First-principles data

At the PBEsol level, C₄GeSn₃ in P4̄3m, cubic shows an enthalpy of mixing ΔH_mix from the P4̄3m end members Sn₃Ge₅ and Sn₃C₅ of -227.0 meV/atom.